Computed values

Calculations on CoRh2Ru2 [Immm, no. 71] with PBEsol yield a density of states within about 0.2 eV of the Fermi energy of 1.122 states/eV per atom, a spin polarisation in the vicinity of the Fermi level of 2.00 % and a highest spin magnetic moment among all atomic sites of 0.828 μ_B.
Calculations on Zn3InO4 [I-42m] with SevenNet-0 (machine-learned potential) yield a lowest zone-centre optic mode frequency (negative when imaginary) of 83.11 cm^-1.